Compound & System & Method & Remark & Core-level Cl 2p3/2 binding-energy shift (relative to Cl bonded to P in gaseous PCl3) [eV] & Initial-state part of the Cl 2p3/2 shift (relative to Cl bonded to P in gaseous PCl3) [eV] & Final-state (screening) part of the Cl 2p3/2 shift (relative to Cl bonded to P in gaseous PCl3) [eV] \\
\hline
clean m-ZrO$_2$(-111) & Cl atom (bonded to 2 Zr of the surface) of reacted PCl3 (split into Cl2P (on O and Zr) and Cl (on Zr)), adsorbed at an areal density of 0.75/nm² & r2SCAN ΔSCF on r2SCAN+rVV10 geometries & not checked against measurements; other products may be lower & -3.13 & -1.63 & -1.50 \\